First-principles data

| Crystal | Case | Theory | Remark | Result |
|---|---|---|---|---|
| α-cristobalite SiO2(101) with 4.9 single silanols per nm² | reaction O-H* + BCl3 + NH3 → O-BCl2* + NH3·HCl (first ligand exchange), 1.63 nm² cell | r2SCAN+rVV10 | this method missed its lab check on barriers; a higher saddle may lie on the way; the saddle covers only a later part of the step | activation barrier (from the start of the path) 0.16 eV; transition-state energy (relative to the separated reactants) -2.36 eV |
| hydroxylated monoclinic-phase ZrO2(-111) at 4.5 bridging OH per nm² | reaction O-Ti(NMe2)3* + H2O → O-Ti(NMe2)2(OH)* + HNMe2 (co-reactant's ligand exchange; following O-H* + Ti(NMe2)4 → O-Ti(NMe2)3* + HNMe2; the grafted Ti is bonded to two O of the surface), 1.33 nm² cell | RPBE//r2SCAN+rVV10 | r2SCAN+rVV10 missed its lab check on barriers; a higher saddle may lie on the way; a lower path may exist; the barrier may be largely the molecule's release from another site | activation barrier (from the adsorbed state) 1.34 eV; transition-state energy (relative to the separated reactants) 0.85 eV; reverse barrier (from the adsorbed products) 0.55 eV |
| hydroxylated MgO(111) with 13.1 bridging OH per nm² | etch step *Mg + *OH + HF(g) → *Mg-F + H2O(g) (HF turning OH into H2O), 0.91 nm² cell | rev-vdW-DF2//r2SCAN+rVV10 | not checked against measurements; the saddle may be that of another motion | activation barrier (from the adsorbed state) 1.06 eV; transition-state energy (relative to the separated reactants) 0.22 eV; reverse barrier (from the adsorbed products) 1.71 eV |
| GaF3(01-12) with one added GaF3 unit | ligand transfer F* + HCl → Cl* + HF, which hands Cl to the added Ga atom (originally bonded to 6 F), 2.01 nm² cell | rev-vdW-DF2//r2SCAN+rVV10 | r2SCAN+rVV10 missed its lab check on barriers; a barrierless path may exist; a surface atom is also pulled from its site; the saddle may be that of another motion | activation barrier (from the adsorbed state) 0.30 eV; transition-state energy (relative to the separated reactants) 0.08 eV; reverse barrier (from the adsorbed products) 1.46 eV |
| H-terminated Ge(111) (one H per surface Ge atom) | etch step (*Ge)GeH2Cl + HF(g) → *GeH + GeH2ClF(g) (HF breaking the last Ge-Ge back bond), 1.25 nm² cell | r2SCAN+rVV10 | this method missed its lab check on barriers | activation barrier (from the adsorbed state) 1.90 eV; transition-state energy (relative to the separated reactants) 1.58 eV; reverse barrier (from the adsorbed products) 1.67 eV |
| Si0.5Ge0.5(100)-(2×1):H (one H per dimer atom) | etch step (*Ge)(*GeH)(*Si)Si(OH) + H2O(g) + H2O(g) → (*Ge)(*Si)Si(OH)2 + *GeH2 + H2O(g) (H2O breaking the Si-Ge dimer bond, with a second H2O as the proton's relay), at the Si that starts bonded to O at 1.66, Si at 2.36, Ge at 2.40 and Ge at 2.46 Å, whose 2.46 Å bond breaks, 1.22 nm² cell | RPBE//r2SCAN+rVV10 | r2SCAN+rVV10 missed its lab check on barriers; one random arrangement of the alloy; the saddle may be that of another motion | activation barrier (from the adsorbed state) 1.39 eV; transition-state energy (relative to the separated reactants) 1.02 eV; reverse barrier (from the adsorbed products) 1.38 eV |
| HfF4(-111) | ligand transfer F* + HCl → Cl* + HF, which hands Cl to a top Hf atom (originally bonded to 6 F), 1.78 nm² cell | HSE06-D3(BJ)//r2SCAN+rVV10 | r2SCAN+rVV10 missed its lab check on barriers; the barrier may be largely the molecule's release from another site | activation barrier (from the adsorbed state) 0.43 eV; transition-state energy (relative to the separated reactants) 0.01 eV; reverse barrier (from the adsorbed products) 0.16 eV |
| AlN(10-10) with every surface Al capped by one NH2 and every surface N by one H | reaction N-H* + SiH2(NEt2)2 → N-SiH2(NEt2)* + HNEt2 (first ligand exchange), 0.93 nm² cell | RPBE//r2SCAN+rVV10 | r2SCAN+rVV10 missed its lab check on barriers; a higher saddle may lie on the way; crowded by its periodic images | activation barrier (from the adsorbed state) 1.48 eV; transition-state energy (relative to the separated reactants) 2.05 eV; reverse barrier (from the adsorbed products) 1.15 eV; overall barrier (largest rise from any state to a later one, desorption included) 2.05 eV |